First-principles data

According to r2SCAN, the Sr-Pd-Cu compound SrPdCu (space group P-6m2) has an abs. cross section per particle volume (small sphere in water, 400–700 nm) of 20 μm²/μm³ and an abs. cross section per particle volume (small sphere in water, 700–1350 nm) of 9.0 μm²/μm³.
According to r2SCAN, Sc3Ga5O12 (space group Ia-3d) has a 3d orbital population per Sc atom (occupied states) of 1.1, a centroid of the occupied Sc 3d PDOS (E_VBM = 0) of -2.32 eV, a 4s orbital population per Ga atom (occupied states) of 0.5, a centroid of the occupied Ga 4s PDOS (E_VBM = 0) of -5.29 eV, a 4p orbital population per Ga atom (occupied states) of 0.7 and a centroid of the occupied Ga 4p PDOS (E_VBM = 0) of -3.25 eV.
At the r2SCAN level, the Ca-Pt compound Ca4Pt (space group I41/amd) shows a real part ε_1 of the complex permittivity for 633 nm light of -9.0 and an ε_2 at 633 nm of 5.5.
At the r²SCAN+rVV10 level, C17H19ClN2S (space group Pc) shows an energy spacing of the two uppermost valence bands of 0.00 eV.